Calculated properties

Rb2TiI4Br2 (C2/m) / r2SCAN+rVV10 / Br-site V_zz: 17.3 ×10²¹ V/m² / quadrupole asymmetry parameter for bromine: 0.25 / magnitude of C_Q(Br): 129 MHz / highest NQR transition frequency for Br: 65.3 MHz
Sc2Zr (C2/m) / DFT-r2SCAN / Zr-site V_zz: 5.34 ×10²¹ V/m² / quadrupole asymmetry parameter for zirconium: 0.60 / magnitude of C_Q(Zr): 22.7 MHz / highest NQR transition frequency for Zr: 6.43 MHz